[r²SCAN+rVV10] SnSiS4 (C2/m), (001) surface: surface formation energy = 0.14 J m-2